DFT results

| formula | space group | functional | calculated min. direct gap [eV] |
|---|---|---|---|
| dipotassium monoxide | #166 | HSE06+D3(BJ) | 2.979 |